Q: What does DFT (PBEsol) give for InScZn2 in P4/mmm?
A: The Debye characteristic temperature from elastic data is 330.0 K.

Q: What does PET-OMAD-S (machine-learned potential) give for AuSe3SrY in Cmcm?
A: The B0 is 50 GPa.